dehydrated amorphous SiO$_2$ surface exposing strained silicon atoms and bearing 1.4 free OH groups per square nanometer, C atom (bonded to 3 H and N; one of 2 alike) of intact adsorbed SiMe3(NMe2), at a coverage of 0.69/nm² by r2SCAN+rVV10 (remark: one small patch, and a learned potential made the glass; the surface is metastable, as it has a lower form) => length of the shortest carbon–hydrogen bond 1.08 Å, largest bonded C–H distance 1.09 Å, internuclear distance of the carbon-nitrogen bond 1.50 Å, perpendicular height above the outermost heavy atom of the adsorbate-free substrate 0.9 Å